DFT results

ordered VS1.5Se0.5 (space group #156) | rev-vdW-DF2 | total magnetic moment per atom 0.2 Bohr magnetons per atom